According to DD-RSH-CAM, Al₄CS₂O₂ in Cmc2₁ has a calculated electronic band gap of 3.52 eV.
At the r²SCAN-L level, 3R-NbSe₂ (-1.5% [11-20] uniaxial strain) shows a mean density of states in a window of roughly ±0.2 eV centred on E_F of 0.956 states/eV per atom and a mean magnitude of the group velocity on the Fermi surface of 2.225 10⁵ m/s.
According to r²SCAN, Rb₂MgGeTe₄ in I-42m ((100) biaxial strain, ε = -0.8%) has a calculated electronic band gap of 1.17 eV.
As measured, Y2O3 (Ia-3) at ambient pressure has a band gap of 5.6 eV (approximate). At the MS1 level, Y₂O₃ in Pbcn (15 GPa) shows a calculated electronic band gap of 4.99 eV.
According to r²SCAN, BaInGaTe₄ in P-42m (remark: without LO-TO splitting) has a highest optical phonon frequency at Γ of 216 cm-1.
Measurements on CaCd3 (phase not stated) find a formation enthalpy of -30 kcal/mol (298 K). At the HSE level, CaCd₃ in Pm-3m (remark: doubtful: it includes the strain energy of another functional's geometry) shows a formation energy of -0.20 eV/atom.
According to GGA-PBEsol, Cu2GaAlSe4 in I-4 has a formation energy of -0.53 eV/atom.
According to HSE06+D3, NaAlP2SeS5 in P1 has a mean shortest distance from S to any other atom of 2.029 Å.
At the rVV10 level, Ca₄BiTeSBr in I-4m2 shows a calculated electronic band gap of 1.09 eV.
According to WC, Hf4ZrN4 in I4/m has a mean density of states in a window of roughly ±0.2 eV centred on E_F of 0.429 states/eV per atom.
According to HSE, TiZr2Pt in Ama2 has a calculated electronic band gap of 0.00 eV.
At the LDA level, MoCo₂NiAl₂ in I4mm shows a net spin moment of 0.00 μ_B/atom.
According to r²SCAN, IrCuZnAl in I-4m2 (same cell size and shape as IrCuZnGa) has a calculated electronic band gap of 0.00 eV.
According to optPBE-vdW, Mg₂LaHgP₃ in P6₃/mmc (+2.4% [11-20] uniaxial strain) (remark: doubtful: differences from other cells or methods may come from unequal k-meshes, smearings or other settings) has a lowest zone-centre optic mode frequency (negative when imaginary) of 21.18 cm-1.
At the GGA-PBEsol level, c-BN (+2% [001] uniaxial strain) shows an elastic strain energy of 5.155 meV per atom and a uniaxial normal stress (compression negative) of 14.51 GPa.
According to HSE, BaAu2Te2 in I4/mmm has a formation energy of -0.73 eV/atom.
According to Stillinger-Weber (force field), CdHgZn₅Te₇ in R3m (remark: without LO-TO splitting) has a highest optical phonon frequency at Γ of 273 cm-1.
According to SevenNet-0 (machine-learned potential), Hf2VAu in P4/mmm (remark: without LO-TO splitting) has a highest optical phonon frequency at Γ of 176 cm-1.
At the GGA-PBEsol level, LaSc₂InN₄ in Pmmm shows a formation energy of -1.15 eV/atom.
According to r²SCAN+D3(BJ), SnPt₂S₂Se₄ in C2/m has an average Sn-site bond length (6 nearest neighbors) of 2.617 Å.
At the r²SCAN level, Al₃PAs₂ in P3m1 shows a hole conductivity effective mass (directional harmonic mean) of 0.304 m₀.
According to r²SCAN, MgAg₂SnTe₄ in I-4 (+1.2% [100] uniaxial strain) (remark: without LO-TO splitting) has a highest optical phonon frequency at Γ of 247 cm-1.
According to GGA-PBEsol, Ir₂P₂TeS in P2₁ has an incompressibility of 187 GPa.
At the revTPSS level, Sc₂Si in P-3m1 (remark: doubtful: it includes the strain energy of another functional's geometry) shows a formation energy of -0.19 eV/atom.